Simulation summary

| Compound | Symmetry | Case | Functional | ΔEf [eV per atom] |
|---|---|---|---|---|
| MnNiO3 | R3c | - | hybrid DFT (HSE06) | -1.55 |
| LiTa2N3 | Pnma | - | DFT (r2SCAN) | -1.35 |
| Zn12Ir12B | Cm | - | DFT (r2SCAN) | -0.19 |
| TaErCa2O6 | P21/c | - | DFT (r2SCAN) | -3.51 |
| Fe2AlB2 | Cmmm | no spin | DFT (r2SCAN) | -0.17 |
| Li3Ag14GaBr18 | P31m | - | r2SCAN+D4 | -0.59 |
| Co2Fe3As4 | P42/m | - | DFT (r2SCAN) | -0.08 |
| PbTi2O6 | C2/m | - | DFT (r2SCAN) | -2.52 |